According to r2SCAN, Al3Sc (space group Pm-3m) (L12 structure, in tension along [221], other stresses relaxed) has an interatomic distance of the most elongated Al-Sc neighbor pair at 12.5% strain in tension of 3.248 Å, an interatomic distance of the most elongated Al-Sc neighbor pair at 15% strain in tension of 3.330 Å, an interatomic distance of the most elongated Al-Sc neighbor pair at 17.5% strain in tension of 3.409 Å, an interatomic distance of the most elongated Al-Sc neighbor pair at 20% strain in tension of 3.494 Å and an interatomic distance of the most elongated Al-Sc neighbor pair at 22.5% strain in tension of 3.640 Å.